KNaPb$_{2}$O$_{3}$ in P222$_{1}$ by r2SCAN meta-GGA => heat of formation -1.4 eV/atom
RbAlMo$_{2}$O$_{8}$ in P-3m1 by HSE06 hybrid DFT => heat of formation -2.3 eV/atom
Ba$_{2}$Ag$_{2}$Pb in Immm by r2SCAN meta-GGA => heat of formation -0.5 eV/atom
Rb$_{2}$CuScBr$_{6}$ in Fm-3m by r2SCAN meta-GGA => heat of formation -1.7 eV/atom
La$_{2}$C$_{2}$H in C2/c by r2SCAN meta-GGA => heat of formation -0.5 eV/atom
Li$_{4}$Ge$_{4}$Te$_{3}$Se$_{3}$ in Cm by r2SCAN+rVV10 => heat of formation -0.6 eV/atom
KAgCrO$_{4}$ in Cmcm by r2SCAN+rVV10 => heat of formation -1.7 eV/atom
Sr$_{3}$Au$_{4}$ in R-3 by DFT (PBEsol) => heat of formation -0.7 eV/atom